With r²SCAN, we obtain for the (010) surface of SrNb6O16 (Amm2) an E_surf of 1.1 J/m².
With r²SCAN, we obtain for the (210) D03 GaFe3 surface an E_surf of 2.0 J/m².